An O atom (bonded to 1 H at 0.98 Å, 1 Zn at 1.95 Å and 1 Hf at 2.15 Å; bonded to the added H; 0.2 Å into the amorphous HfO2 from the interface) at an O vacancy with added H (charge +3; 1.0 Å into the amorphous HfO2 from the interface) in a stack of bilayer of a-HfO2 on top of a-InGaZn4O7 was studied in HSE (remark: one small model of the interface; includes a wider rearrangement of the stack; atoms move off their sites; the passivant doesn't stay bonded at the defect), where its net charge on O from ground-state IAO population analysis equals -0.92 e.